DFT results

We ran PBE on MnNi2Si in Fm-3m, no. 225 and found that its a is 5.696 angstrom, its calculated density is 7.205 g/cm3, its avg. NN distance r_NN is 2.466 angstrom and its minimum distance between any two atoms is 2.466 angstrom.